{"compound": "TiTaC2", "space_group": "Fd-3m", "method": "PET-OMat-S (machine-learned potential)", "ΔE vs. R-3m order [meV per atom]": 0.196}